{"formula": "low-density non-crystalline InGaZnO₄ (mass density 5.24 g/cm³)", "case": "Zn atom (bonded to 4 O; 3.60 Å from the defect) at interstitial H (charge +1; as a hydroxyl; nearest metals Ga at 2.4 Å, Zn at 2.4 Å, In at 3.1 Å, Ga at 3.3 Å and Ga at 3.3 Å)", "xc": "r2SCAN", "remark": "such values missed their lab check; a learned potential made the glass; the sign means little, as η is near 1", "⁶⁷Zn NMR quadrupolar coupling parameter C_Q [MHz]": 22.6, "η (EFG)": 0.96}
{"formula": "In-Zn-O in the amorphous phase (In:Zn at. ratio 1:3)", "case": "Zn atom (bonded to 3 O; to 4 O without the defect; 1.61 Å from the defect) at an O vacancy (charge 0; the missing O was bonded to 2 In and 1 Zn; nearest metals Zn at 1.6 Å, In at 1.9 Å, In at 2.3 Å, Zn at 2.7 Å and Zn at 3.1 Å)", "xc": "r2SCAN", "remark": "such values missed their lab check; a learned potential made the glass; it may ionize in a larger cell", "⁶⁷Zn NMR quadrupolar coupling parameter C_Q [MHz]": -21.6, "η (EFG)": 0.25}